Simulation summary

When CaMg$_2$ (Fd$\bar{3}$m, no. 227) is calculated with r²SCAN, the unscreened plasma energy of free electrons is 5.25 eV, the lowest plasmon is 9.99 eV, the plasmonic quality −ε1/ε2 at 633 nm is 3.2, the sunlight absorbed by an opaque piece is 19 %, the daylight through a 10 nm film is 53 % and the mean interband ε2 from 800 to 2500 nm is 37.
We ran r²SCAN on Mg2Pd5Sb2 (P4/mmm) and found that its unscreened plasma energy of free electrons is 4.31 eV, its least unscreened plasma energy over polarisations is 4.24 eV, its lowest plasmon is 11.20 eV, its plasmonic quality −ε1/ε2 at 633 nm is 0.67, its sunlight absorbed by an opaque piece is 35 % and its daylight through a 10 nm film is 27 %.
When NbVCr (Imma, no. 74) is calculated with r²SCAN, the unscreened plasma energy of free electrons is 4.04 eV, the least unscreened plasma energy over polarisations is 3.82 eV, the lowest plasmon is 10.24 eV, the sunlight absorbed by an opaque piece is 38 %, the daylight through a 10 nm film is 10 % and the width of hyperbolic range is 0.00 eV.
When La$_2$PdCu$_5$ (Cmcm, no. 63) is calculated with r²SCAN, the unscreened plasma energy of free electrons is 3.48 eV, the least unscreened plasma energy over polarisations is 2.47 eV, the lowest plasmon is 11.44 eV, the plasmonic quality −ε1/ε2 at 633 nm is 0.42, the sunlight absorbed by an opaque piece is 38 % and the daylight through a 10 nm film is 34 %.
We ran r²SCAN on Ba$_2$MgAu$_3$ (Fmmm, no. 69) and found that its unscreened plasma energy of free electrons is 4.16 eV, its least unscreened plasma energy over polarisations is 3.10 eV, its lowest plasmon is 7.28 eV, its plasmonic quality −ε1/ε2 at 633 nm is 0.66, its sunlight absorbed by an opaque piece is 42 % and its daylight through a 10 nm film is 45 %.
When Pd$_2$PtBi$_6$ (P$\bar{3}$1m, no. 162) is calculated with r2SCAN+rVV10, the unscreened plasma energy of free electrons is 4.33 eV, the least unscreened plasma energy over polarisations is 4.26 eV, the lowest plasmon is 15.17 eV, the plasmonic quality −ε1/ε2 at 633 nm is 0.60, the sunlight absorbed by an opaque piece is 29 % and the daylight through a 10 nm film is 17 %.
When NiSi$_3$ (P2$_1$/m, no. 11) is calculated with r²SCAN, the unscreened plasma energy of free electrons is 4.73 eV, the least unscreened plasma energy over polarisations is 4.13 eV, the lowest plasmon is 19.78 eV, the sunlight absorbed by an opaque piece is 40 %, the daylight through a 10 nm film is 15 % and the width of hyperbolic range is 0.00 eV.
When Ac$_2$Ir$_5$B$_4$ (Fmmm, no. 69) is calculated with r²SCAN, the unscreened plasma energy of free electrons is 2.80 eV, the least unscreened plasma energy over polarisations is 1.64 eV, the lowest plasmon is 14.63 eV, the sunlight absorbed by an opaque piece is 50 %, the daylight through a 10 nm film is 23 % and the width of hyperbolic range is 0.12 eV.